Compound, Case, Functional, Remark, Desorption energy of the gaseous product [eV]
hydroxylated (0001) surface of α-quartz SiO2 with 9.7 geminal Si-OH groups per nm², "etch step (*O)2SiF2 + HCl(g) + NH3(g) → (*O)SiClF2 + *OH + NH3(g) (HCl breaking the Si-O back bond, with NH3 as the proton's relay), A_cell = 1.44 nm²", HSE06-D3(BJ)//r²SCAN+rVV10, not checked against measurements; a better way to the gas may need less, 0.53